{"compound": "H-covered Si(001)-2×1", "system": "reaction GeCl4(g) + H* → GeCl3* + HCl(g) (exchange with a surface group; the two bonds swap partners) at a surface Si atom, 2.36 nm² cell", "method": "r2SCAN+rVV10", "remark": "not checked against measurements", "adsorption energy before reaction, E(adsorbed) − E(separated) [eV]": -0.32, "reaction energy ΔE, separated reactants → separated products [eV]": -0.25, "reaction energy excluding product desorption (separated reactants to adsorbed products) [eV]": -0.42, "E_des of the gaseous product [eV]": 0.17}